{"compound": "silver mercury gallium sulfide (AgHg2GaS4)", "space_group": "I-42m, tetragonal", "method": "r2SCAN", "length of lattice vector a [Å]": 5.843, "c-axis lattice parameter [Å]": 11.14}
{"compound": "Mn-Cu-Ga compound MnCuGa", "space_group": "P6_3/mmc, hexagonal", "system": "gold on the copper site (Au_Cu), substituted fraction x = 1/12", "method": "PBEsol", "length of lattice vector a [Å]": 4.114, "c-axis lattice parameter [Å]": 5.274, "mean distance between the dopant and its 11 nearest neighbours [Å]": 2.673, "relative change in volume per atom [%]": 1.723}
{"compound": "barium silicide", "space_group": "C2/m, monoclinic", "method": "PBEsol", "length of lattice vector a [Å]": 12.14, "unit cell dimension b [Å]": 4.176, "c-axis lattice parameter [Å]": 7.171, "ρ [g/cm^3]": 4.378, "avg. NN distance r_NN [Å]": 2.736, "lattice parameter β (conventional cell) [deg]": 126.2, "expt.": "BaSi2 (orthorhombic BaSi2 type, Pnma): density = 3.54 g/cm³"}
{"compound": "niobium molybdenum chromium carbide (NbMo2CrC2)", "space_group": "P3m1, trigonal", "system": "tantalum on the niobium site (Ta_Nb), substituted fraction x = 1/4", "method": "r2SCAN", "length of lattice vector a [Å]": 3.028, "c-axis lattice parameter [Å]": 9.215, "mean distance between the dopant and its 3 nearest neighbours [Å]": 2.149, "relative change in volume per atom [%]": -0.100}
{"compound": "SrCaTi2O6", "space_group": "I-42m", "method": "r2SCAN", "length of lattice vector a [Å]": 5.442, "c-axis lattice parameter [Å]": 7.842, "ρ [g/cm^3]": 4.567, "avg. NN distance r_NN [Å]": 2.069, "smallest interatomic separation [Å]": 1.956}
{"compound": "Ba2Al3", "space_group": "P-1", "method": "r2SCAN", "length of lattice vector a [Å]": 6.915, "unit cell dimension b [Å]": 6.915, "c-axis lattice parameter [Å]": 7.827}
{"compound": "Cu3Au-type Ir3Ti", "system": "zirconium on the titanium site (Zr_Ti), substituted fraction x = 1/8", "method": "r2SCAN", "length of lattice vector a [Å]": 3.865, "mean distance between the dopant and its 12 nearest neighbours [Å]": 2.777, "relative change in volume per atom [%]": 1.077}
{"compound": "Zr-Zn-In compound Zr2ZnIn", "space_group": "Pmmm, orthorhombic", "method": "r2SCAN", "length of lattice vector a [Å]": 3.137, "unit cell dimension b [Å]": 4.139, "c-axis lattice parameter [Å]": 6.217, "ρ [g/cm^3]": 7.459, "avg. NN distance r_NN [Å]": 2.999, "smallest interatomic separation [Å]": 2.971}
{"compound": "titanium selenide (Ti5Se4)", "space_group": "I4/m, tetragonal", "system": "chromium on the titanium site (Cr_Ti) (7-fold site), substituted fraction x = 1/15", "method": "r2SCAN", "length of lattice vector a [Å]": 9.645, "c-axis lattice parameter [Å]": 3.477, "mean distance between the dopant and its 7 nearest neighbours [Å]": 2.600, "relative change in volume per atom [%]": -1.280}
{"compound": "scandium germanide (ScGe3)", "space_group": "P6_3/mmc, hexagonal", "method": "r2SCAN", "length of lattice vector a [Å]": 5.682, "c-axis lattice parameter [Å]": 5.264, "ρ [g/cm^3]": 5.932, "avg. NN distance r_NN [Å]": 2.804, "average nearest-neighbor distance around Ge (CN = 12) [Å]": 2.969}
{"compound": "W-Ir-In compound WIr2In", "space_group": "P4/mmm, tetragonal", "system": "aluminum on the indium site (Al_In), substituted fraction x = 1/8", "method": "r2SCAN", "length of lattice vector a [Å]": 2.862, "c-axis lattice parameter [Å]": 7.642, "mean distance between the dopant and its 12 nearest neighbours [Å]": 2.825, "relative change in volume per atom [%]": -1.156}
{"compound": "scandium indium gallium nitride (Sc3In3Ga2N8)", "space_group": "P2/m, monoclinic", "system": "silicon on the gallium site (Si_Ga) (site 2 of 2), substituted fraction x = 1/4", "method": "r2SCAN", "length of lattice vector a [Å]": 5.531, "unit cell dimension b [Å]": 6.319, "c-axis lattice parameter [Å]": 5.581, "mean distance between the dopant and its 6 nearest neighbours [Å]": 2.095, "relative change in volume per atom [%]": 0.325}
{"compound": "iridium tungsten oxide (IrWO5)", "space_group": "Amm2, orthorhombic", "method": "r2SCAN", "length of lattice vector a [Å]": 3.759, "unit cell dimension b [Å]": 3.921, "c-axis lattice parameter [Å]": 12.34}
{"compound": "Nb-Pd compound Nb4Pd5", "space_group": "I4/mmm, tetragonal", "method": "r2SCAN", "length of lattice vector a [Å]": 8.819, "c-axis lattice parameter [Å]": 3.728}
{"compound": "manganese nickel sulfide (MnNi3S4)", "space_group": "P-43m, cubic", "system": "chromium on the manganese site (Cr_Mn), substituted fraction x = 1/4", "method": "r2SCAN", "length of lattice vector a [Å]": 5.125, "mean distance between the dopant and its 4 nearest neighbours [Å]": 2.146, "relative change in volume per atom [%]": 1.063}
{"compound": "RbCl2F", "space_group": "Cm, monoclinic", "system": "oxygen on the fluorine site (O_F), substituted fraction x = 1/9", "method": "PBEsol", "length of lattice vector a [Å]": 8.363, "unit cell dimension b [Å]": 4.642, "c-axis lattice parameter [Å]": 6.585, "average distance from the dopant atom to the nearest neighboring atom [Å]": 1.616, "relative change in volume per atom [%]": -0.297}
{"compound": "magnesium mercury telluride (MgHg2Te3)", "space_group": "Imm2, orthorhombic", "system": "beryllium on the magnesium site (Be_Mg), substituted fraction x = 1/5", "method": "r2SCAN", "length of lattice vector a [Å]": 4.602, "unit cell dimension b [Å]": 13.73, "c-axis lattice parameter [Å]": 6.448, "mean distance between the dopant and its 4 nearest neighbours [Å]": 2.495, "relative change in volume per atom [%]": -2.666}
{"compound": "Y-Zn-Sn compound YZnSn", "space_group": "P6_3/mmc, hexagonal", "system": "cadmium on the tin site (Cd_Sn), substituted fraction x = 1/12", "method": "r2SCAN", "length of lattice vector a [Å]": 4.472, "c-axis lattice parameter [Å]": 15.96, "mean distance between the dopant and its 3 nearest neighbours [Å]": 2.612, "relative change in volume per atom [%]": -0.498}
{"compound": "ordered InP0.75As0.25", "space_group": "Pmm2, orthorhombic", "system": "selenium on the arsenic site (Se_As), substituted fraction x = 1/4", "method": "r2SCAN", "length of lattice vector a [Å]": 4.223, "unit cell dimension b [Å]": 8.459, "c-axis lattice parameter [Å]": 5.988, "mean distance between the dopant and its 4 nearest neighbours [Å]": 2.738, "relative change in volume per atom [%]": 1.236}
{"compound": "W4Mn", "space_group": "I4/m", "method": "r2SCAN", "length of lattice vector a [Å]": 6.963, "c-axis lattice parameter [Å]": 3.150, "ρ [g/cm^3]": 17.18, "avg. NN distance r_NN [Å]": 2.699, "smallest interatomic separation [Å]": 2.698}
{"compound": "Sc6PAs5", "space_group": "C2/m, monoclinic", "system": "tellurium on the arsenic site (Te_As) (site 3 of 3), substituted fraction x = 1/20", "method": "r2SCAN", "length of lattice vector a [Å]": 6.699, "unit cell dimension b [Å]": 11.60, "c-axis lattice parameter [Å]": 6.692, "mean distance between the dopant and its 6 nearest neighbours [Å]": 2.878, "relative change in volume per atom [%]": 1.003}
{"compound": "D022 tantalum trialuminide", "system": "nickel on the tantalum site (Ni_Ta), substituted fraction x = 1/9", "method": "r2SCAN", "length of lattice vector a [Å]": 3.837, "c-axis lattice parameter [Å]": 8.427, "mean distance between the dopant and its 12 nearest neighbours [Å]": 2.766, "relative change in volume per atom [%]": -0.834}
{"compound": "magnesium cadmium zinc sulfide (MgCd3Zn2S6)", "space_group": "Cm, monoclinic", "method": "HSE06", "length of lattice vector a [Å]": 21.00, "unit cell dimension b [Å]": 4.018, "c-axis lattice parameter [Å]": 6.568, "ρ [g/cm^3]": 4.104, "avg. NN distance r_NN [Å]": 2.415, "lattice parameter β (conventional cell) [deg]": 90.00}
{"compound": "K3GeSe3", "space_group": "C2/m, monoclinic", "system": "gallium on the germanium site (Ga_Ge), substituted fraction x = 1/4", "method": "r2SCAN", "length of lattice vector a [Å]": 9.124, "unit cell dimension b [Å]": 12.88, "c-axis lattice parameter [Å]": 8.453, "mean distance between the dopant and its 4 nearest neighbours [Å]": 2.460, "relative change in volume per atom [%]": -0.249}
{"compound": "Pt-Ag-Bi compound PtAgBi6", "space_group": "R-3, rhombohedral", "method": "PBEsol", "length of lattice vector a [Å]": 6.989, "c-axis lattice parameter [Å]": 15.72, "ρ [g/cm^3]": 11.66, "avg. NN distance r_NN [Å]": 2.786, "smallest interatomic separation [Å]": 2.770}
{"compound": "AlBNP", "space_group": "R3m, rhombohedral", "system": "zinc on the aluminum site (Zn_Al), substituted fraction x = 1/13", "method": "r2SCAN+D3(BJ)", "length of lattice vector a [Å]": 3.149, "c-axis lattice parameter [Å]": 15.91, "mean distance between the dopant and its 3 nearest neighbours [Å]": 2.043, "relative change in volume per atom [%]": 0.235}
{"compound": "A15 RhNb3", "system": "cobalt on the niobium site (Co_Nb), substituted fraction x = 1/24", "method": "r2SCAN", "length of lattice vector a [Å]": 5.122, "mean distance between the dopant and its 14 nearest neighbours [Å]": 2.940, "relative change in volume per atom [%]": -1.531}
{"compound": "Li2AlGaTe4", "space_group": "Pc", "method": "PBEsol", "length of lattice vector a [Å]": 7.384, "unit cell dimension b [Å]": 8.976, "c-axis lattice parameter [Å]": 7.385, "ρ [g/cm^3]": 4.366, "avg. NN distance r_NN [Å]": 2.650, "lattice parameter β (conventional cell) [deg]": 105.2}
{"compound": "MgZnHg2Te4", "space_group": "Fmm2", "method": "PBEsol", "length of lattice vector a [Å]": 9.068, "unit cell dimension b [Å]": 9.070, "c-axis lattice parameter [Å]": 12.64, "ρ [g/cm^3]": 6.394, "avg. NN distance r_NN [Å]": 2.701, "average nearest-neighbor distance around Hg (CN = 4) [Å]": 2.816}
{"compound": "WNbS3Se", "space_group": "P2_1/m, monoclinic", "method": "r2SCAN+D3(BJ)", "length of lattice vector a [Å]": 5.702, "unit cell dimension b [Å]": 3.290, "c-axis lattice parameter [Å]": 12.41, "ρ [g/cm^3]": 6.445, "avg. NN distance r_NN [Å]": 2.435, "lattice parameter β (conventional cell) [deg]": 90.44}
{"compound": "Rh4La2Ge3Si", "space_group": "P-4m2, tetragonal", "method": "r2SCAN", "length of lattice vector a [Å]": 4.269, "c-axis lattice parameter [Å]": 10.08}
{"compound": "Ni-Al compound Ni5Al", "space_group": "Cmmm, orthorhombic", "method": "r2SCAN", "length of lattice vector a [Å]": 3.529, "unit cell dimension b [Å]": 10.50, "c-axis lattice parameter [Å]": 3.500}